First-principles data

Calculations on the (110) facet of orthorhombic Sr3Fe2O5 (space group Cmmm) (top layer a half-occupied layer of Sr, then O, from the bulk band edges) with r²SCAN+U yield an electron affinity (EA) of 2.1 eV. Calculations on the (010) facet of orthorhombic Ti3GeC (space group Cmcm) (top layer a half-occupied layer of Ge, then 2 Ti) with r²SCAN yield a work function Φ of 4.8 eV. Calculations on the (001) facet of monoclinic Y2Bi2O7 (space group P21) (top layer O, then Bi, O and O, from the bulk band edges) with r²SCAN yield an electron affinity (EA) of 3.9 eV. With HSE, we obtain for the (110) facet of tetragonal Ag2MgSnS4 (space group I-4) (top layer a half-occupied layer of AgMg, then S, from the bulk band edges) an IP of 7.0 eV.